Calculated properties

Compound & Space group & Case & Method & Remark & Result & observed \\
\hline
SrAl$_{2}$Te$_{2}$Se$_{2}$ & Cccm, no. 66 & - & r2SCAN+rVV10 & - & energy of formation -1.21 eV/atom & - \\
CrB$_{11}$S$_{12}$O$_{54}$ & P1, no. 1 & - & r2SCAN+rVV10 & the magnetic order is undecided & net moment 0.04 μB/atom & - \\
Lu$_{2}$WO$_{6}$ & P2/c, no. 13 & - & r2SCAN+U & - & density 9.74 g/cm³; energy above competing phases -51 meV/atom & - \\
CuGaSeS & I2$_{1}$2$_{1}$2$_{1}$, no. 24 & - & r2SCANh & - & volume 20.1 Å³/atom & - \\
Ba4CaCrSi8B4O28 & Fmm2 & (100) surface & r²SCAN & - & surface energy 1.09 J/m2 & - \\
güggenite (Cu$_{2}$MgO$_{3}$) & - & - & r2SCAN+rVV10 & - & largest atomic moment 0.57 μB; magnetisation 0.00 T; lead of parallel spins over the best other order -117 meV per magnetic atom & ordered moment = 0.32 μB (for Cu, very low temperature) \\
chalcopyrite CuAlS$_{2}$ & I$\bar{4}$2d, no. 122 & - & r²SCAN & - & electronic permittivity by r2SCAN 5.99 & - \\
ordered Mg$_{0.75}$Zn$_{0.25}$Te & I$\bar{4}$2m, no. 121 & - & HSE & - & energy of formation -0.93 eV/atom & - \\